Ba2In [I4/mmm, no. 139] was studied in r²SCAN, where its Vzz at the Ba nucleus equals 2.69 ×10²¹ V/m², its barium electric field gradient (EFG) asymmetry parameter equals 0.14, its magnitude of the Ba quadrupole coupling constant equals 15.4 MHz, its highest zero-field quadrupole resonance frequency of the Ba nuclei equals 7.71 MHz, its Vzz at the In nucleus equals -5.15 ×10²¹ V/m² and its indium electric field gradient (EFG) asymmetry parameter equals 0.04.
Within r²SCAN+rVV10, Nb2PtTe6 [C2/m, no. 12] is found to have a Vzz at the Pt nucleus of 7.01 ×10²¹ V/m² and a platinum electric field gradient (EFG) asymmetry parameter of 0.53.
Within r²SCAN, β-IrSn4 is found to have a Vzz at the Ir nucleus of 7.48 ×10²¹ V/m², an iridium electric field gradient (EFG) asymmetry parameter of 0.56, a magnitude of the Ir quadrupole coupling constant of 148 MHz and a highest zero-field quadrupole resonance frequency of the Ir nuclei of 77.6 MHz.
La3In2 [P4/mbm, no. 127] was studied in r²SCAN, where its Vzz at the In nucleus equals 4.05 ×10²¹ V/m², its indium electric field gradient (EFG) asymmetry parameter equals 0.21, its magnitude of the In quadrupole coupling constant equals 75.6 MHz and its highest zero-field quadrupole resonance frequency of the In nuclei equals 12.6 MHz.
CoIr2Te6 [C2/m] was studied in r²SCAN, where its Vzz at the Ir nucleus equals 9.41 ×10²¹ V/m² and its iridium electric field gradient (EFG) asymmetry parameter equals 0.97.
La3AuS6 [P-1] was studied in r²SCAN+rVV10, where its Vzz at the Au nucleus equals 19.6 ×10²¹ V/m², its gold electric field gradient (EFG) asymmetry parameter equals 0.46, its magnitude of the Au quadrupole coupling constant equals 260 MHz and its highest zero-field quadrupole resonance frequency of the Au nuclei equals 134 MHz.
Within r²SCAN+rVV10, NiPtBi [P-3m1] is found to have a Vzz at the Pt nucleus of -7.45 ×10²¹ V/m² and a platinum electric field gradient (EFG) asymmetry parameter of 0.00.
Within r²SCAN, HfCoPt2 [I4/mmm, no. 139] is found to have a Vzz at the Hf nucleus of -8.80 ×10²¹ V/m², a magnitude of the Hf quadrupole coupling constant of 717 MHz and a highest zero-field quadrupole resonance frequency of the Hf nuclei of 154 MHz.
Y4CSe [P2/m, no. 10] was studied in r²SCAN, where its Vzz at the C nucleus equals -0.41 ×10²¹ V/m², its carbon electric field gradient (EFG) asymmetry parameter equals 0.56, its Vzz at the Se nucleus equals -3.11 ×10²¹ V/m² and its selenium electric field gradient (EFG) asymmetry parameter equals 0.89.
Fe4NiPt4 [I4/mmm, no. 139] was studied in r²SCAN, where its Vzz at the Pt nucleus equals -5.10 ×10²¹ V/m² and its platinum electric field gradient (EFG) asymmetry parameter equals 0.72.
Within r²SCAN, Hf6IrBi2 [P-62m, no. 189] is found to have a Vzz at the Ir nucleus of 36.8 ×10²¹ V/m², an iridium electric field gradient (EFG) asymmetry parameter of 0.00, a magnitude of the Ir quadrupole coupling constant of 727 MHz, a highest zero-field quadrupole resonance frequency of the Ir nuclei of 363 MHz and a Vzz at the Bi nucleus of -5.14 ×10²¹ V/m².
Sr2NiIr2 [Immm, no. 71] was studied in r²SCAN, where its Vzz at the Ir nucleus equals -10.1 ×10²¹ V/m², its iridium electric field gradient (EFG) asymmetry parameter equals 0.32, its magnitude of the Ir quadrupole coupling constant equals 200 MHz and its highest zero-field quadrupole resonance frequency of the Ir nuclei equals 101 MHz.